{"compound": "H on O's site in a stack of monoclinic HfO2(010) between W(110) electrodes", "system": "1.5 Å from the electrode's outer plane at interface 1, at a site bonded to 1 Hf + 2 W, 9.4×10¹³ per cm²", "method": "HSE06", "remark": "one site in one model; includes another atom's leaving its site; not checked against measurements", "defect formation energy at the electrode Fermi level, referenced to H₂ and O₂ molecules [eV]": 3.36}
{"compound": "the gas-phase dissociative ionization e⁻ + SiCl3(OSiH3) → SiCl3 + SiH3O⁺ (rearranged) + 2 e⁻", "method": "B2GP-PLYP-D3(BJ)//ωB97X-D3(BJ)", "remark": "not checked against measurements", "0 K thermochemical threshold energy [eV]": 11.93}
{"compound": "anatase TiO2", "system": "(112) film at -3% biaxial strain, space group C2/c", "method": "PBEsol", "remark": "not checked against measurements", "lowest zone-centre optical mode frequency (24-atom cell, LO–TO splitting neglected) [cm-1]": 70, "highest optical phonon frequency at q = 0 (24-atom cell, no non-analytical correction) [cm-1]": 830}
{"compound": "gas-phase dissociative electron attachment e⁻ + InMe(OiPr) → In(OiPr)⁻ + CH3", "method": "PBE0-D3(BJ)//ωB97X-D3(BJ)", "remark": "not checked against measurements", "0 K thermochemical threshold energy [eV]": 0.41}
{"compound": "a shorted capacitor of tetragonal (P4mm) PbTiO3 (001) between SrO-ended SrRuO3(001) electrodes", "system": "25 cation planes thick, ending in TiO2, cubic perovskite SrRuO3 strained to fit the film, abrupt single-domain model", "method": "r2SCAN+rVV10", "remark": "not checked against measurements; sensitive to spin; carriers spilled into the film in r2SCAN+rVV10, so barriers and fields reflect a pinned band edge, not the interface", "displacement field D in the middle of the film [μC cm⁻²]": 59.6}
{"compound": "bare NiAl(110)", "system": "surface Al atom (bonded to 6 Ni and 2 Al, and to F of the adsorbate; 0.1 Å above the adsorbate-free surface's top heavy atom) beside reacted hexafluorobutadiene (split into 2 × F (on Al) and C4F4 (on Al and Ni)), coverage 1.08 per nm²", "method": "r2SCAN on r2SCAN+rVV10 geometries", "remark": "other products may be lower", "Bader effective charge of aluminum in the ground state [e]": 1.78, "atoms-in-molecules (AIM) charge on Al with the core vacancy present and its charge counted [e]": 0.41}
{"compound": "an isolated pair of neutral Li and Xe atoms", "system": "lowest electronic state found, spin-unrestricted", "method": "scalar-relativistic r2SCAN", "⟨S**2⟩ at r = 0.1 Å": 3.75, "⟨S**2⟩ at r = 0.125 Å": 0.85, "⟨S**2⟩ at r = 0.15 Å": 0.75, "⟨S**2⟩ at r = 0.2 Å": 0.75, "⟨S**2⟩ at r = 0.25 Å": 0.75, "⟨S**2⟩ at r = 0.3 Å": 0.75}
{"compound": "amorphous InZnO_x (In/Zn = 1/1)", "system": "O atom (neighbours Zn at 1.99 Å (which has 3 O), In at 2.08 Å (5 O), In at 2.11 Å (5 O), Zn at 2.42 Å (4 O); 2.39 Å from the defect) at an O vacancy (charge 0; the missing O was bonded to 1 In and 3 Zn; nearest metals Zn at 1.5 Å, Zn at 1.7 Å, Zn at 1.7 Å, Zn at 2.7 Å and In at 3.0 Å)", "method": "r2SCAN", "remark": "not checked against measurements; a learned potential made the glass; it may ionize in a larger cell; includes a lasting rearrangement of the glass; with the core hole its sign may differ", "ΔE_B(O 1s, initial state) with respect to the pristine-film O average [eV]": 0.28, "defect-induced initial-state shift in the O 1s binding energy of the same atom [eV]": 0.21}
{"compound": "low-density a-InGaZnO₄ (ρ = 5.24 g/cm³)", "system": "O atom (bonded to 3 In at 2.09 to 2.16 Å), undefected host, quenched structure no. 8", "method": "r2SCAN", "remark": "such values missed their lab check; a learned potential made the glass", "electric quadrupole coupling constant C_Q of the O-17 nucleus [MHz]": 4.74, "quadrupolar asymmetry": 0.80}
{"compound": "gas-phase dissociative ionization e⁻ + nPrSH → nPr + SH⁺ + 2 e⁻", "system": "parent molecule: 1-propanethiol", "method": "CCSD(T)//ωB97X-D3(BJ)", "remark": "not checked against measurements", "0 K thermochemical threshold energy [eV]": 13.47}
{"compound": "β-silicon nitride", "system": "Si-site Pt, minimum-energy configuration at every charge state", "method": "r2SCAN", "remark": "the supercell may bias an open shell's anisotropy; not checked against measurements", "linear strain dependence of the formation energy under in-plane biaxial tension on (001), defect charge -1, Fermi level pinned at the valence band edge [meV/%]": -184, "dE_f/dε for uniaxial stress ∥ [100] (ε > 0 in tension, q = -1, E_F = E_VBM, min. over orientations) [meV/%]": -213, "max ∂E_form/∂ε for [100] uniaxial stress, tension positive, maximum taken over orientations, charge state q = -1, ε_F = VBM [meV/%]": 35}
{"compound": "4H-silicon carbide", "system": "P-C pair (P_Si–C_Si), 4H, q = +1, Si site (4 × C at 1.88–1.89 Å)", "method": "r2SCAN", "Bader atomic charge at a single C site (distance to defect centre: 1.0 Å) [e]": -1.68, "Bader atomic charge at a single C site (distance to defect centre: 1.5 Å) [e]": 0.09, "average Bader charge of 2 C atoms 2.3 Å from the defect center [e]": -2.00, "average Bader charge of 2 C atoms 2.4 Å from the defect center [e]": -2.48, "average Bader charge of 2 Si atoms 2.6 Å from the defect center [e]": 2.71, "Bader atomic charge at a single C site (distance to defect centre: 3.0 Å) [e]": -1.98}
{"compound": "CHFBr⁺ → Br⁺ + CHF in the gas phase", "method": "ωB97M-V//ωB97X-D3(BJ)", "remark": "not checked against measurements", "D(0 K) [eV]": 6.12}
{"compound": "thermal ALD of Ru on Ru(0001) from Ru(Me-amd)2(CO)2, then O2, then NH3", "system": "doses: 10 Pa for 2 s then 100 Pa for 10 s then 100 Pa for 10 s, with 5 s purges, Me-amd: N,N'-dimethylacetamidinate", "method": "a mean-field microkinetic model on RPBE//rev-vdW-DF2 (worse than guessing on published processes)", "remark": "this model missed its lab check; the model has no sink for the precursor's carbon, so any that stays limits growth; no growth of Ru, with solid RuO2 favoured; that may be false, as this functional puts deposition too far uphill", "net Ru growth per cycle at 100 °C [atoms/nm²]": 0.00, "net Ru growth per cycle at 200 °C [atoms/nm²]": 0.00, "net Ru growth per cycle at 300 °C [atoms/nm²]": -0.0094}
{"compound": "gaseous HfCl4(PMe3)", "system": "name: tetrachloro(trimethylphosphine)hafnium", "method": "ωB97X-D3(BJ)", "Hirshfeld atomic charge of Hf [e]": 0.54, "algebraically smallest Hirshfeld charge of an individual chlorine atom [e]": -0.23, "highest q_Hirshfeld among the Cl atoms [e]": -0.20, "Hirshfeld charge on the trimethylphosphine ligand [e]": 0.28}
{"compound": "amorphous 2:2:1 indium-gallium-zinc oxide", "system": "Ga atom (bonded to 5 O; 2.84 Å from the defect) at interstitial H (charge -1; as a hydroxyl; nearest metals Zn at 2.3 Å, Zn at 2.4 Å, Ga at 2.7 Å, Zn at 2.7 Å and Ga at 2.7 Å)", "method": "HSE06 on r2SCAN geometries", "remark": "such values missed their lab check; a learned potential made the glass; the structure isn't a minimum in HSE06; metals trap two of the electrons, and in HSE06 such forms are almost never as stable as charge +1", "⁷¹Ga quadrupole coupling constant (C_Q) [MHz]": 11.6}
{"compound": "Si dangling bond back-bonded to two Si and one O near the interface of the HfO₂/SiO₂/Si(001) stack", "system": "0.5 Å into the Si from interface 4, the lower (001) face of Si against SiO2, total charge 0, reaction: Si• + H2O → Si-OH + H", "method": "HISS", "remark": "one path at one site in one model; the released atom ends up bonded, not free; not checked against measurements", "ΔE_TS vs. DB⁰ + H₂O(g) [eV]": 0.36, "final-state energy, E_FS, with the bare neutral dangling bond and H₂O in the gas phase as the energy zero [eV]": -1.43}
{"compound": "dissociative ionization of gas-phase MoO₂Cl₂(OH₂) by electron impact to give MoOCl₂(OH₂)⁺ + O + 2e⁻", "method": "PBE0-D3(BJ)//ωB97X-D3(BJ)", "remark": "not checked against measurements", "0 K thermochemical threshold energy [eV]": 13.36}
{"compound": "first transition state in the aqueous cleavage of the B-O bond of [B(OH)3-OSiH3]⁻ (a cluster model of borosilicate glass) by F⁻", "system": "3 further explicit waters, etchant at 1 mol/L, dissociative path; at this point: B-O breaks", "method": "B3LYP-D4/C-PCM", "remark": "continuum solvation is poor at so high a charge", "B-O bond distance (bond to the leaving group) [Å]": 2.080, "imaginary frequency magnitude [cm-1]": 240}
{"compound": "low-cristobalite SiO₂ (101) facet terminated by single silanols at 4.9/nm²", "system": "Ga atom (in C2H6GaO3; bonded to 2 C, and to 2 O of the surface) of the adsorbed product of the step O-GaMe2* + O3 → O-GaMe(CH2-OOOH)* (earlier: GaMe3 binds at O-H and loses Me as CH4), surface concentration Γ = 0.61 nm⁻²", "method": "r2SCAN on r2SCAN+rVV10 geometries", "remark": "the product may have lower forms", "Bader effective charge of gallium in the ground state [e]": 1.49, "atoms-in-molecules (AIM) charge on Ga with the core vacancy present and its charge counted [e]": 1.80, "gain in QTAIM electron population of the adsorbate due to the core hole (exaggerates the charge transfer)": 0.21}
{"compound": "alpha-alumina", "system": "Al-site Ru, N↑ − N↓ equivalent to 2 μB at q = -3 and 1 μB at q = -4, higher-lying local minimum at q = -3", "method": "HSE06", "remark": "one charge is never the lowest (negative U); an unsure charge correction", "(3-/4-) transition level above the valence band [eV]": 7.82, "(3-/4-) transition level below the conduction band [eV]": 0.29}
{"compound": "gaseous ReCl2⁻", "system": "anion of: rhenium dichloride", "method": "ωB97M-V//ωB97X-D3(BJ)", "multiplicity of the electronic ground state": 5}
{"compound": "the gas-phase reaction Sb(NEtMe)3 + H2O → Sb(NEtMe)2(OH) + HNEtMe", "method": "ωB97M(2)//PBE0-D3(BJ)", "remark": "not checked against measurements; the barrier from the reactants' complex may be much higher", "ΔH^‡ at 298 K for one step, referenced to isolated reactants [kJ/mol]": 25.5}
{"compound": "Ir (iridium)", "space_group": "Fm3̄m", "system": "unsupported (110) film with a thickness of 1.36 nm, made, 10 monolayers, 300 K, transport along [11̄0]", "method": "RPBE on rescaled r2SCAN geometries", "remark": "not checked against measurements", "ballistic electrical conductance per unit transverse length [G₀/nm]": 26.6, "area-normalized ballistic conductance [×10¹⁵ S/m²]": 1.50, "ballistic conductance per unit area relative to bulk": 0.752, "bulk-normalized conductivity (CRTA, same τ as bulk)": 0.516}